DFT results

a free-standing (112) film of 8 cation layers cut from tetragonal (P42/nmc) HfO2, indexed on a 3.6 × 3.6 × 5.2 Å cell, at +3% biaxial strain, bare; r2SCAN+rVV10 (remark: not checked against measurements; the film left that phase as it relaxed, and what it became depends on the search); surface excess energy per unit area, averaged over both sides and referenced to the equally strained crystal 1.727 J/m²; energy with respect to strain-free monoclinic bulk (P21/c) 695.8 meV per cation; abs(E_vac(top face) − E_vac(bottom face)) 0.00 eV
polar o-phase (Pca21) ZrO2 (001) film with 6 layers of metal ions and vacuum on both sides, polar axis: c, cell area: 27 Å², HCl uptake: 1 per face per cell, face labels: as-cut polarization; LDA on r2SCAN+rVV10 geometries (remark: not checked against measurements; the film left that phase as it relaxed, and what it became depends on the search); surface excess energy per unit area relative to the parent crystal and gaseous HCl at 0 K, averaged over both sides 0.660 J/m²; E_rel w.r.t. monoclinic P21/c bulk and HCl(g) at 0 K 223.3 meV per cation
free-standing (001) slab of antipolar orthorhombic (Pbca) Hf0.5Zr0.5O2 with 2 cation layers, hkl relative to a 10.0 Å × 5.2 Å × 5.1 Å cell, alternating Hf and Zr cation planes, unpassivated; one-shot HSE06 on r2SCAN+rVV10 orbitals and geometries (remark: not checked against measurements; the film left that phase as it relaxed, and what it became depends on the search); surface excess energy per unit area relative to the parent crystal, averaged over both sides 1.304 J/m²; energy with respect to the bulk monoclinic (P21/c) phase 1123.3 meV per cation